Na$_{3}$In$_{3}$Te$_{2}$Se$_{4}$ (R3m, #160) / DFT (PBEsol) / crystal density 5.29 g/cm^3 / D(E$_{F}$) 0.05 per eV per atom